β-Si3N4(0001) with 6.0 NH2 and 6.0 NH per nm², reaction N-Zr(C5H5)(NH2)(NMe2)* + NH3 → N-Zr(C5H5)(NH2)2* + HNMe2 (co-reactant's ligand exchange; following N-H* + ZrCp(NMe2)3 → N-Zr(C5H5)(NMe2)2* + HNMe2 and then N-Zr(C5H5)(NMe2)2* + NH3 → N-Zr(C5H5)(NH2)(NMe2)* + HNMe2; the grafted Zr is bonded to one NH of the surface), 1.50 nm² cell by rev-vdW-DF2//r²SCAN+rVV10 (remark: not checked against measurements) -> ΔE_ads of the pre-reaction complex (negative when bound) -0.37 eV, energy of reaction ΔEr (reactants and products both separated) 0.34 eV, net energy change from isolated reactants to isolated products at the most favorable site examined 0.20 eV, reaction energy from isolated reactants to adsorbed products (before desorption) 0.18 eV, desorption energy of the gas-phase product 0.16 eV